{"formula": "V_O near the Al2O3/In0.5Ga0.5As(001) interface (As-terminated In0.5Ga0.5As)", "case": "3.6 Å into the amorphous Al2O3 from interface 1, the upper As-terminated (001) face of In0.5Ga0.5As against Al2O3, at a site bonded to 3 Al, Fermi level at the VBM of In0.5Ga0.5As, against O2 molecules", "xc": "HISS", "remark": "one site in one model; not checked against measurements", "defect formation energy E_f for q = 0 [eV]": 7.09}
{"formula": "α-cristobalite SiO2(101) with 4.9 single Si-OH groups per nm²", "case": "reaction O-Hf(C5H5)(NMe2)2* + NH3 → O-Hf(C5H5)(NH2)(NMe2)* + HNMe2 (co-reactant's ligand exchange; following O-H* + HfCp(NMe2)3 → O-Hf(C5H5)(NMe2)2* + HNMe2; the grafted Hf is bonded to one O of the surface), 1.63 nm² supercell", "xc": "rev-vdW-DF2//r2SCAN+rVV10", "remark": "r2SCAN+rVV10 missed its lab check on barriers; a higher saddle may lie on the way; a lower path may exist; other bonds change too", "backward barrier from the adsorbed products [eV]": 0.80}
{"formula": "nickel monosilicide (NiSi)", "sg": "Pnma, no. 62", "case": "hydrogen atoms inserted at random interstitial positions, 12.0 defects per 100 lattice sites", "xc": "DFT (PBEsol)", "closest H···H contact [Å]": 2.95, "closest H···Ni contact [Å]": 1.65, "closest H···Si contact [Å]": 1.92, "closest Ni···Ni contact [Å]": 2.61, "closest Ni···Si contact [Å]": 2.23, "closest Si···Si contact [Å]": 2.52}
{"formula": "bare W(110)", "case": "C atom (bonded to 3 C) of intact adsorbed Ru(EtCp)2, coverage 0.88 per nm²", "xc": "r2SCAN ΔSCF on r2SCAN+rVV10 geometries", "remark": "its lab check passed, but had no case like this; partly dissociated, with a bond stretched by over 18%", "binding energy Eb of the carbon 1s level with respect to the Fermi energy after calibration to one experimental line [eV]": 283.89}
{"formula": "c-boron monophosphide", "case": "silicon in an interstitial position, charge-neutral", "xc": "HSE06 (partly with r2SCAN force constants) + T-matrix and Boltzmann transport", "remark": "the same calculation in r2SCAN missed its lab check; from a small supercell, whose images affect the defect strongly", "number density of defects degrading the 300 K lattice thermal conductivity by 10% [cm^-3]": 1.7e+18, "number density of defects degrading the 300 K lattice thermal conductivity by 50% [cm^-3]": 3.3e+19}
{"formula": "Si vacancy near the SiO2/4H-SiC interface, with SiO2 on both polar faces", "case": "0.7 Å into the 4H-SiC from interface 1, the Si face, (0001), of 4H-SiC against SiO2, at a site bonded to 3 C + 1 O", "xc": "HSE06 hybrid DFT", "remark": "one site in one model; not converged with the cell's size; this method missed its lab check", "optical charge-transition level from charge -2 to -3, relative to the 4H-SiC VBM [eV]": 3.26, "structural relaxation energy after vertical charging, q = -2 to q = -3 [eV]": 0.43, "optical charge-transition level from charge -3 to -2, relative to the 4H-SiC VBM [eV]": 2.42, "structural relaxation energy after vertical charging, q = -3 to q = -2 [eV]": 0.41, "ΔQ between the relaxed geometries of charge states -2 and -3 [amu^½ Å]": 1.0}
{"formula": "5-atom Ru cluster on bare W-terminated WC(0001)", "case": "adsorbed without reacting with the surface", "xc": "r2SCAN+rVV10", "remark": "this method missed its lab check", "energy of the heaped or upright form less the flat-lying form [eV]": 2.70}
{"formula": "an adlayer of atomic O on Si-terminated C49-TiSi2(021) (axes a < c < b)", "case": "1.36 nm² cell", "xc": "rev-vdW-DF2", "remark": "the surface itself rearranges; lies above a mixture of thinner and denser layers in rev-vdW-DF2", "work function at a coverage of 9.6 per nm² [eV]": 5.09, "average Bader charge per adsorbate at a coverage of 9.6 nm⁻² [e]": -1.49, "work function at a coverage of 11.1 per nm² [eV]": 5.25, "average Bader charge per adsorbate at a coverage of 11.1 nm⁻² [e]": -1.49}